First-principles data

Compound & Symmetry & Functional & Formation energy per atom [eV atom⁻¹] \\
\hline
orthorhombic Ca2TiO4 & Pbam & hybrid DFT (HSE06) & -3.2 \\